| Crystal | Symmetry | Case | Functional | Remark | Electron effective mass m* [m_0] |
|---|---|---|---|---|---|
| GeSn2SiO8 | P3 | - | DFT-PBE | - | 0.51 |
| Al4 As5 In2 P1 | #6 | - | DFT (r2SCAN) | - | 0.32 |
| Cl2 Cs1 O6 Rb1 | #160 | - | PBE+D3 | doubtful: it relaxed to a cell whose proportions differ from the given one's by over 8% | 1.41 |
| Hf2 O16 Si4 Sn1 Zr1 | #71 | - | DFT-PBE | - | 0.62 |
| C1 N1 Na1 O1 | #8 | - | DFT (r2SCAN) | - | 0.64 |
| O4 Si1 Ti1 | #65 | - | DFT-PBEsol | - | 0.82 |
| CdSnS2 | R3m | sheet, 2 layers | PBE+D3 | - | 0.46 |
| Al3 Ga5 S3 Se3 Te2 | #156 | - | PBE+D3(BJ) | - | 0.53 |
| Ge4 S1 Se1 Te2 | #6 | free-standing 2D crystal, 1 layer | DFT (LDA) | doubtful | 0.19 |
| B1 N1 | #187 | free-standing 2D crystal, 1 layer | non-SCC DFTB+LJ (tight binding) | - | 0.54 |
| In2Al5GaO12 | P1 | - | DFT-PBE | - | 0.31 |
| Ag1 Li2 Nb1 S4 | #111 | - | DFT-PBEsol | - | 1.10 |
| La1 Nb2 O8 Y1 | #5 | - | DFT-PBE | - | 1.38 |
| Al6 As5 Sb1 | #157 | - | DFT-PBE | - | 0.15 |
| SnGeSi6O16 | C2/m | - | DFT-PBE | - | 0.41 |
| Ga1 In2 P3 | #1 | - | PBE+D4 | - | 0.07 |
| As1 O8 P1 Sc2 | #119 | - | DFT-PBEsol | doubtful | 0.90 |
| O5 Ti1 W1 | #31 | - | revPBE | - | 0.83 |
| CsKTe3 | Cmc21 | - | DFT-PBE | - | 0.63 |
| Ba2 Hf4 O12 Pb1 Sn1 | #25 | - | AM05 | - | 1.09 |
| rhombohedral MoS2 | - | free-standing 2D crystal, 3 layers | PBE+D3(BJ) | doubtful | 0.75 |
| Ga1 Lu1 O3 | #161 | - | DFT (r2SCAN) | - | 0.39 |
| As1 Cl3 F3 K1 Rb2 | #42 | - | DFT (r2SCAN) | doubtful | 1.39 |
| Ba1 O6 Sn1 Sr1 Zr1 | #82 | - | DFT (LDA) | - | 0.48 |
| N2 Si1 Zn1 | #156 | - | DFT-PBEsol | - | 0.22 |
| ZrGe2Si3O12 | P1 | - | DFT-PBEsol | - | 0.61 |
| SnSiO4 | I41md | - | DFT (r2SCAN) | - | 0.30 |
| AlIn4GaN6 | Cm | - | DFT-PBEsol | - | 0.08 |
| Al2 As4 Ga1 In2 P1 | #8 | - | PBEsol+D3(BJ) | - | 0.04 |
| O8 Si3 Sn1 | #5 | - | PW91 | - | 0.79 |
| Ge2 O6 Zr1 | #21 | - | DFT-PBEsol | - | 0.84 |
| ZrSn3Se8 | P-3m1 | sheet, 2 layers | PBE+D3(BJ) | doubtful: the gap is so narrow that the bands may be inverted | 0.37 |